Simulation summary

Crystal & Space group & System & Method & Surface energy γ [J m-2] \\
\hline
IrLi & P$\bar{6}$m2 & (0001)-oriented surface & PBE & 1.34 \\
Pd$_4$NaCsAs$_4$ & C2/m & (001)-oriented surface & r2SCAN & 0.30 \\
AuBa$_2$Ge & Pmma & (001)-oriented surface & PBE & 0.26 \\
AlIr$_2$Sr$_2$ & C2/c & (20$\bar{1}$)-oriented surface & PBE & 0.92 \\
Ta$_3$LaB$_2$ & P6/mmm & (10$\bar{1}$0)-oriented surface & r²SCAN+rVV10 & 2.18 \\
Pt$_2$BaSi$_2$ & I4/mmm & (001)-oriented surface & r2SCAN & 0.79 \\
ZnPtCaSi$_2$ & I4mm & (101)-oriented surface & r2SCAN & 1.12 \\
Ta$_2$La$_3$N$_6$ & I4/mmm & (101)-oriented surface & r2SCAN & 1.33 \\
Au$_4$ThCs & P6/mmm & (0001)-oriented surface, another termination & r2SCAN & 0.45 \\
Ca3NPo & Pm-3m & (100) surface & r²SCAN+rVV10 & 0.43 \\
O3-CoNaO$_2$ & - & (10$\bar{1}$7)-oriented surface, non-spin-polarized & r²SCAN+rVV10 & 1.53 \\
NaN3 & R-3m & (11-20) surface & r²SCAN+rVV10 & 0.33 \\
Cu$_2$Sr & P6/mmm & (10$\bar{1}$2)-oriented surface & PBE & 0.76 \\
AgSrBaGe$_2$ & Cmcm & (010)-oriented surface & PBE & 0.20 \\
VLa$_2$LiO$_6$ & R$\bar{3}$ & (0001)-oriented surface & r2SCAN & 0.83 \\
Au$_4$Sc$_4$Sr & P4/nmm & (001)-oriented surface & r2SCAN & 0.46 \\
Ir$_2$Sb & Fd$\bar{3}$m & (211)-oriented surface & PBE & 0.06 \\
ZnPd$_2$Ba$_2$ & C2/c & (100)-oriented surface & r2SCAN & 0.45 \\
CsNb3Bi2Sb3 & P63/mmc & (0001) surface, another cut & r²SCAN+rVV10 & 0.33 \\
NbCsO$_3$ & I4/mmm & (110)-oriented surface & r²SCAN+rVV10 & 0.31 \\
Al$_2$LiPN$_4$ & I$\bar{4}$2m & (101)-oriented surface & r2SCAN & 2.31 \\
CuMgAs & F$\bar{4}$3m & (110)-oriented surface & r2SCAN & 0.90 \\
NbInS$_2$ & P$\bar{6}$m2 & (0001)-oriented surface & r2SCAN & 0.24 \\
BiSCl & P2$_1$/m & (10$\bar{1}$)-oriented surface & r²SCAN+rVV10 & 0.22 \\
AuPd$_3$H$_2$ & Cmmm & (110)-oriented surface & r²SCAN+rVV10 & 1.22 \\
wurtzite BeO & - & (21$\bar{3}$0)-oriented surface & r²SCAN+rVV10 & 1.85 \\
ScLa$_3$ & Pm$\bar{3}$m & (221)-oriented surface & PBE & 0.88 \\
Ba3ScTe2S3 & P63/mcm & (21-30) surface & r²SCAN+rVV10 & 0.65 \\
B-Ta$_2$O$_5$ & C2/c & (111)-oriented surface & r2SCAN & 1.01 \\
Pt3B12S8 & R-3m & (11-20) surface & r2SCAN & 0.83 \\
ordered Rb$_{0.5}$Li$_{1.5}$Pt$_3$ & P$\bar{6}$2m & (0001)-oriented surface & PBE & 0.36 \\
LaTlTeSe & P3m1 & (0001)-oriented surface & r²SCAN+rVV10 & 0.38 \\